Simulation summary

HSE06@PBE predicts that hexagonal BN (+0.8% [11$\bar{2}$0] uniaxial strain) has a calculated band gap of 4.78 eV. In the lab, unstrained BN (hexagonal, P63/mmc) shows a band gap of 5.8 eV (298 K).

HSEsol predicts that B2 N1 P1 (No. 115) (Pm ordering, 67% unlike pairs) has a calculated band gap of 1.28 eV.

HSE06@PBE predicts that InGaO3 (R3c) has a calculated band gap of 3.31 eV. When InGaO3 (β-Ga2O3 type, C2/m) is measured, the band gap is 3.3 eV (approximate).

DFT-PBE gives Al1 As5 Bi1 Ga5 (No. 156) a calculated band gap of 0.00 eV.